Task: estimate the PET-MAD-S 1.6 (machine-learned potential) result for Ca<sub>2</sub>Rh<sub>3</sub>Zn (R-3m, #166).
Answer: ΔE<sub>f</sub> -0.53 eV atom⁻¹

Task: estimate the HSE06 result for Y<sub>3</sub>ScGeBiS<sub>2</sub> (Pm, #6).
Answer: frequency of the lowest Γ-point optical mode (negative values denote imaginary frequencies) 80.15 1/cm

Task: estimate the HSEsol result for InSbS<sub>2</sub> (R3m, #160).
Answer: calculated band-gap energy 0.71 eV

Q: What does revTPSS give for Ti<sub>6</sub>Bi<sub>2</sub>P (P-62m, #189)?
A: The optical reflectivity at a wavelength of 589 nm is 49.53 %, the refractive index at 589 nm is 2.818, the optical extinction coefficient at a wavelength of 589 nm is 2.785, the refractive index at 193 nm is 1.445 and the optical extinction coefficient at a wavelength of 193 nm is 2.530.